First-principles data

CdAsI in P2₁/m, constrained to the CdSbI lattice by LDA => average DOS within approximately ±0.2 eV of the Fermi level 0.235 states/eV per atom
Mg₂AgF₅ in Cmcm, -1% equibiaxial strain in (001) by HSE06 => distance from silver to the furthest atom in its first coordination sphere 2.436 Å, strain along the (001) plane normal 0.866 %
CsZnBiBr₆ in P3̄1c by HSE06 => V/N 40.4 Å³/atom
La₂TaNbO₈ in C2, biaxially strained by +1.6% in the (100) plane, cell otherwise fixed by SCAN (remark: doubtful) => orientationally averaged effective hole mass (harmonic average) 1.775 m₀
ZrCo₅ in P6/mmm by HSEsol (remark: doubtful: the run may have ended in a false, metastable or unconverged electronic or spin state) => ΔE (vs. F4̄3m phase) 39.89 meV/atom
Cu6Pd2Sn3Sb in Pmm2 by LDA => average DOS within approximately ±0.4 eV of the Fermi level 0.400 states/eV per atom
TiV2NbO8 in C222 by AM05 => magnetic moment per atom 0.25 μB/atom
C18H8N4S2 in C2/m, at 1 GPa by HSE06+D3(BJ) => computed energy band gap 1.49 eV
SnPt₃S₄Se₄ in P3m1, at 1 gigapascals by HSE06+D3(BJ) => computed energy band gap 0.21 eV
CuAgN2C2O2 in P-1, P-1 order with 100% unlike pairs by LDA (remark: doubtful: it includes the strain energy of another functional's geometry) => E_f 0.21 eV per atom
Zr₂NbWN₄ in C2/m by PBEsol+DMFT => largest paramagnetic-state d-shell local moment at long times 0.085 μB, highest instantaneous on-site magnetic moment of the d electrons 1.594 μB, quasiparticle mass renormalization 1.039
HfTiVS6 in P3m1, on the lattice of HfTiVSe6 by r2SCAN+D3(BJ) => average DOS within approximately ±0.2 eV of the Fermi level 0.313 states/eV per atom, spin polarisation near the Fermi level 91.82 %, largest single-site spin moment (m_max) 1.369 μB
γ′-AlCo₃, biaxially strained by +3% in the (001) plane, cell otherwise fixed by SCAN => magnetic moment per atom 1.15 μB/atom
HfNbCrN₃ in C2/c by HSE06 => computed energy band gap 0.00 eV
C₂₂H₁₄N₂ in P2₁/c, at 3 gigapascals by DD-RSH-CAM => computed energy band gap 3.30 eV
FeCo₉Pd₂ in P3m1 by LDA (remark: doubtful: it includes the strain energy of another functional's geometry) => E_f 0.10 eV per atom
Zr₄AuCu in I422 by OFR2 => E_f -0.26 eV per atom
UFe₂In in Fm3̄m by PBEsol (remark: doubtful) => magnetic moment per atom 0.09 μB/atom
Bi₅SnS₅ in C2/m by LDA => V/N 26.8 Å³/atom
CaZnGe2O6 in R-3 by r2SCAN => average electron effective mass 0.38 m₀
TaO₂ (tantalum dioxide) in P2₁/c by LDA (remark: doubtful: it includes the strain energy of another functional's geometry) => E_f -2.99 eV per atom
LaCdAg3Si2 in Amm2, on the lattice of LaCuAg3Si2 by N12 (remark: doubtful: the k-mesh, or the interpolation on it, may be too coarse) => average DOS within approximately ±0.2 eV of the Fermi level 0.317 states/eV per atom
Mn₈Ge in I4/mmm, -1.6% equibiaxial strain in (001) by LDA => average DOS within approximately ±0.2 eV of the Fermi level 1.240 states/eV per atom
Cd₂Hg₂SeTe₃ in Cm by r2SCAN => total energy with respect to the Amm2-ordered phase -0.652 meV/atom
Zr₂WTi₂C₅ in R3̄m, at 4 gigapascals by PBEsol => V/N 10.9 Å³/atom
BaFeRhO6 in P312, at 1.5 GPa by BLYP (remark: doubtful) => V/N 14.6 Å³/atom
MgPd₄Au₄ in I4/mmm by vdW-DF2 => average DOS within approximately ±0.2 eV of the Fermi level 0.395 states/eV per atom
Sr₄CaZn in P4/mmm, -3.6% equibiaxial strain in (001) by r2SCAN+SOC => average DOS within approximately ±0.2 eV of the Fermi level 1.132 states/eV per atom, strain energy 11.08 meV/atom, average in-plane stress (tensile positive) -1.179 GPa
TiCo₂IrSi₅ in P3m1, -1% equibiaxial strain in (0001) by SevenNet-0 (machine-learned potential) => strain energy 1.406 meV/atom, average in-plane stress (tensile positive) -1.523 GPa
copper molybdate-III, biaxially strained by +2% in the (001) plane, cell otherwise fixed by AM05 => average DOS within approximately ±0.4 eV of the Fermi level 0.434 states/eV per atom, largest single-site spin moment (m_max) 0.002 μB
YMnFeGe₂ in I4̄m2, +1.5% equibiaxial strain in (001) by PBEsol => strain along the (001) plane normal -1.489 %
SnTe (tin telluride) in P6₃/mmc by PBEsol+SOC (remark: doubtful: it includes the strain energy of another functional's geometry) => E_f -0.22 eV per atom; vs experiment: SnTe (Fm-3m): formation enthalpy = -61.9 kJ/mol (298.15 K)